Within PBEsol ΔSCF on r²SCAN+rVV10 geometries, a surface Zr atom (bonded to 6 O, and to N of the adsorbate; 1.5 Å below the adsorbate-free surface's top heavy atom; one of 2 alike) beside intact adsorbed Sn(NMe2)4 on OH-terminated m-ZrO2(-111) (4.5 bridging OH nm⁻²) (adsorbed at a surface density of 0.75 × 10¹⁴ per cm²) (remark: its lab check passed, but had no case like this; a bond of the surface opens; less sure, as electrons probably drifted into a level that the hole pulls down; less sure for a transition metal in a compound) is found to have a Zr 3d5/2 BE shift from the substrate signal of -0.09 eV.